Within r²SCAN+rVV10, the reaction [C5H9O2]* + Hf(NMe2)4 → NMe2* + [C5H9O2]Hf(NMe2)3 (Hf(NMe2)4 = tetrakis(dimethylamido)hafnium) at a full inhibitor layer of pivalic acid (bound by tBuCOOH + OH* → C5H9O2* + H2O; 2.8 per nm²) on amorphous SiO2 with 4.1 OH/nm² (cell footprint 1.45 nm²) (remark: an unconfirmed saddle; one patch of a glass that a learned potential made; the slab has a lower form) is found to have a reacting Hf···O separation at the transition state of 3.92 Å, a reacting N···Si separation at the transition state of 2.64 Å, a reacting Hf···N separation at the transition state of 2.24 Å and a reacting O···Si separation at the transition state of 1.67 Å. Within r²SCAN+rVV10, the reaction [C7H5O2]* + HfCl4 → Cl* + [C7H5O2]HfCl3 at a full inhibitor layer of benzoic acid (bound by PhCOOH + NH2* → C7H5O2* + NH3; 4.3 per nm²), less one molecule per cell, on a-Si3N4 with 4.3 NH2/nm² and 4.3 NH/nm² (cell footprint 1.16 nm²) (remark: one patch of a glass that a learned potential made; the slab has a lower form) is found to have a reacting Hf···O separation at the transition state of 2.23 Å, a reacting Cl···Si separation at the transition state of 2.36 Å, a reacting Hf···Cl separation at the transition state of 2.58 Å and a reacting O···Si separation at the transition state of 2.00 Å.